compound & symmetry & case & theory & remark & result \\
\hline
Si & P2₁/m & substitutional P dopant (P(Si)) (site 6 of 9), substituted fraction x = 1/36 & r2SCAN+SOC & doubtful: it includes the strain energy of another functional's geometry & substitution energy 0.28 eV \\
CrS₂ & R3m & 2D slab, 4-layer-thick film & LAK & doubtful & electron affinity 5.25 eV \\